Simulation summary

We ran r2SCAN+U on Cr$_3$Ge$_5$O$_{16}$ (space group Imm2) (remark: the magnetic order is undecided) and found that its magnetization M is 0.25 μ_B/atom.
We ran r²SCAN on Yb$_2$Pt$_3$ (space group Cmce) and found that its magnetization M is 0.00 μ_B/atom.
When Sc$_2$GeF$_8$ (space group Cc) is calculated with r2SCAN+rVV10, the magnetization M is 0.00 μ_B/atom.
We ran r2SCAN+U on Ca$_4$Fe$_6$O$_{13}$ (space group I-43m) and found that its magnetization M is 0.00 μ_B/atom.
We ran r²SCAN on Sr$_2$TiO$_3$F$_2$ (space group P4/nmm) and found that its magnetization M is 0.00 μ_B/atom.
We ran r²SCAN on Ag$_2$Ta$_4$O$_{11}$ (space group C2) and found that its magnetization M is 0.00 μ_B/atom.
We ran r2SCAN+rVV10 on K$_2$Sc$_2$GeS$_5$ (space group R3m) and found that its magnetization M is 0.00 μ_B/atom.
We ran r2SCAN+rVV10 on Cu$_2$VPN$_4$ (space group I-4) and found that its magnetization M is 0.00 μ_B/atom.
We ran r²SCAN on MgGa$_2$ (space group P6$_3$/mmc) and found that its magnetization M is 0.00 μ_B/atom.
We ran GGA-PBE on LiPd$_7$ (space group Fm-3m) and found that its magnetization M is 0.00 μ_B/atom.
When LuCoSi$_3$ (space group Cmmm) is calculated with r²SCAN, the magnetization M is 0.00 μ_B/atom.
We ran r²SCAN on CuMg4Ni2O8 (space group P-1) and found that its magnetization M is 0.00 μ_B/atom.
When Lu$_2$CuTiO$_6$ (space group P2$_1$/c) is calculated with r2SCAN+U, the magnetization M is 0.00 μ_B/atom.
When Cs$_2$NaInH$_6$ (space group Fm-3m) is calculated with r²SCAN, the magnetization M is 0.00 μ_B/atom.
When Pb3BeO4 (space group P21) is calculated with HSE, the magnetization M is 0.00 μ_B/atom.
When YCoIn$_5$ (space group P4/mmm) is calculated with GGA-PBE, the magnetization M is 0.00 μ_B/atom.
When NiCoMnF$_6$ (space group P312) is calculated with r2SCAN+U, the magnetization M is 0.67 μ_B/atom.
We ran r²SCAN on Cd3AsBr3 (space group P-4m2) and found that its magnetization M is 0.00 μ_B/atom.
When BaSr2WO6 (space group R3) is calculated with r²SCAN, the magnetization M is 0.00 μ_B/atom.
When Na5Fe3O8 (space group P2/m) is calculated with r2SCAN+U (remark: the magnetic order is undecided), the magnetization M is 0.00 μ_B/atom.
When NdRu3Si2 (space group P6/mmm) is calculated with r²SCAN (remark: 4f moments left out; the magnetic order is undecided), the magnetization M is 0.00 μ_B/atom.
When SiH3(NH2) (space group Cmc21) is calculated with r2SCAN+D4, the magnetization M is 0.00 μ_B/atom.
We ran r2SCAN+rVV10 on CsAuI$_2$Br (space group I4/mmm) and found that its magnetization M is 0.00 μ_B/atom.
We ran GGA-PBE on ε-zinc(II) hydroxide and found that its magnetization M is 0.00 μ_B/atom.